binary-encounter-Bethe (BEB) theory on G0W0 levels//ωB97X-D3(BJ) predicts that gaseous ReO2(OH) (name: hydroxodioxorhenium) (remark: not checked against measurements) has a peak total electron-impact ionization cross section of 9.83 Å² and an electron energy at the peak of the ionization cross section of 88 eV. binary-encounter-Bethe (BEB) theory on Hartree-Fock orbitals with an ωB97M-V threshold predicts that gaseous Si(tBu)F3 (name: (tert-butyl)trifluorosilane) (remark: this method missed its lab check) has a peak total electron-impact ionization cross section of 14.6 Å². binary-encounter-Bethe (BEB) theory on G0W0 levels//ωB97X-D3(BJ) predicts that gaseous WCp2 (name: bis(cyclopentadienyl)tungsten) (remark: not checked against measurements) has a peak total electron-impact ionization cross section of 33.0 Å² and an electron energy at the peak of the ionization cross section of 66 eV. binary-encounter-Bethe (BEB) theory on G0W0 levels//ωB97X-D3(BJ) gives gaseous MnBr (name: manganese monobromide) (remark: not checked against measurements) a peak total electron-impact ionization cross section of 8.58 Å² and an electron energy at the peak of the ionization cross section of 60 eV. binary-encounter-Bethe (BEB) theory on G0W0 levels//ωB97X-D3(BJ) predicts that gaseous GaEtCl (name: chloro(ethyl)gallium) (remark: this method missed its lab check) has a peak total electron-impact ionization cross section of 12.9 Å². binary-encounter-Bethe (BEB) theory on Hartree-Fock orbitals with an ωB97M-V threshold predicts that gaseous SiH2(thf) (name: dihydrido(tetrahydrofuran)silicon) (remark: this method missed its lab check) has a peak total electron-impact ionization cross section of 15.6 Å². binary-encounter-Bethe (BEB) theory on G0W0 levels//ωB97X-D3(BJ) gives gaseous TeEtCl (name: chloro(ethyl)tellurium) (remark: this method missed its lab check) a peak total electron-impact ionization cross section of 15.1 Å². binary-encounter-Bethe (BEB) theory on Hartree-Fock orbitals with an ωB97M-V threshold gives gaseous NbPhCl4 (name: tetrachloro(phenyl)niobium) (remark: not checked against measurements) a peak total electron-impact ionization cross section of 27.4 Å² and an electron energy at the peak of the ionization cross section of 74 eV. binary-encounter-Bethe (BEB) theory on Hartree-Fock orbitals with an ωB97M-V threshold gives gaseous Zn(NMe2)2 (name: bis(dimethylamido)zinc) (remark: this method missed its lab check) a peak total electron-impact ionization cross section of 18.9 Å². binary-encounter-Bethe (BEB) theory on Hartree-Fock orbitals with an ωB97M-V threshold predicts that gaseous Mg(OH)(OtBu) (name: (tert-butoxo)(hydroxo)magnesium) (remark: this method missed its lab check) has a peak total electron-impact ionization cross section of 16.8 Å². binary-encounter-Bethe (BEB) theory on G0W0 levels//ωB97X-D3(BJ) predicts that gaseous SnMe3(NMe2) (name: (dimethylamido)trimethyltin) (remark: this method missed its lab check) has a peak total electron-impact ionization cross section of 22.9 Å². binary-encounter-Bethe (BEB) theory on G0W0 levels//ωB97X-D3(BJ) predicts that gaseous Y(NHMe)3 (name: tris(methylamido)yttrium) (remark: not checked against measurements) has a peak total electron-impact ionization cross section of 23.4 Å² and an electron energy at the peak of the ionization cross section of 72 eV. binary-encounter-Bethe (BEB) theory on G0W0 levels//ωB97X-D3(BJ) predicts that gaseous TiCl3(OH) (name: trichloro(hydroxo)titanium) (remark: not checked against measurements) has a peak total electron-impact ionization cross section of 15.4 Å² and an electron energy at the peak of the ionization cross section of 74 eV. binary-encounter-Bethe (BEB) theory on G0W0 levels//ωB97X-D3(BJ) predicts that gaseous V(vinyl)4 (name: tetravinylvanadium) (remark: not checked against measurements) has a peak total electron-impact ionization cross section of 26.4 Å² and an electron energy at the peak of the ionization cross section of 71 eV. binary-encounter-Bethe (BEB) theory on G0W0 levels//ωB97X-D3(BJ) predicts that gaseous AuMe(NH3) (name: ammine(methyl)gold) (remark: not checked against measurements) has a peak total electron-impact ionization cross section of 15.0 Å² and an electron energy at the peak of the ionization cross section of 71 eV. binary-encounter-Bethe (BEB) theory on G0W0 levels//ωB97X-D3(BJ) gives gaseous SnH2(AsH3) (name: (arsine)dihydridotin) (remark: this method missed its lab check) a peak total electron-impact ionization cross section of 11.6 Å².